Computed values

- gallium(III) nitride, P dopant on a Ga site (PGa), charge state +2: r2SCAN (remark: such values missed their lab check, which had only other elements) average change in gallium 2p binding energy from its perfect-crystal value for 11 atoms 3.2 Å from the defect center (initial-state approximation) 0.99 eV